Calculated properties

MgHfPt₂Sb₂ in Fdd2, no. 43, neutral magnesium antisite on the platinum site, 24-atom supercell, elemental reference states; DFT-HSE06 (remark: doubtful: it includes the strain energy of another functional's geometry); defect formation enthalpy ΔHf 5.0 eV
Hf4GeC2S in P-6m2, neutral Hf vacancy (site 2 of 2), 32-atom cell, from the pure elements; DFT-r2SCAN (remark: doubtful); defect formation enthalpy ΔHf 4.6 eV
YAuBi2 in C2/m, neutral Bi vacancy (12-fold site), 32-atom cell, from the pure elements; DFT (LDA) (remark: doubtful: it includes the strain energy of another functional's geometry); defect formation enthalpy ΔHf 1.1 eV
ordered Hg₀.₅Zn₀.₅S in Pm, no. 6, neutral zinc antisite on the mercury site (site 3 of 3), 24-atom supercell, elemental reference states; DFT-PBEsol; defect formation enthalpy ΔHf -1.3 eV